DFT results

compound & case & functional & remark & mean energy of the Hf d level in the conduction band (above the valence band edge) [eV] & bottom of the Hf d level in the conduction band (above the valence band edge) [eV] & top of the Hf d level in the conduction band (above the valence band edge) [eV] & filling of the Hf d level in the conduction band [%] & share on Hf of the Hf d level in the conduction band [%] \\
\hline
R3m-phase InGaZnO4 doped on the Zn site at Hf/(Hf + Zn) = 11.1 at.% (1.4×10²¹ Hf atoms/cm³) & crystalline, Ga and Zn in distinct layers, ordered neutral dopants, lattice constants fixed at pristine r2SCAN values, SOC neglected & TASK on r2SCAN geometries & not checked against measurements & 6.20 & 5.99 & 6.61 & 0.0 & 49 \\
SnO2 (P42/mnm) doped on the Sn site at an atomic ratio Hf/(Hf+Sn) of 4.17% (1.1×10²¹ cm⁻³) & periodically repeated neutral dopants, lattice constants fixed at the undoped r2SCAN values, no SOC & TASK on r2SCAN geometries & not checked against measurements & 5.83 & 5.66 & 6.12 & 0.0 & 34 \\
rhombohedral (R3m) InGaZnO4 in which 6.25% of the Zn is replaced by Hf ([Hf] = 7.7×10²⁰ cm⁻³) & crystalline, Ga and Zn in distinct layers, ordered neutral dopants, lattice constants fixed at pristine r2SCAN values, SOC neglected & TASK on r2SCAN geometries & not checked against measurements & 6.01 & 5.91 & 6.31 & 0.0 & 42 \\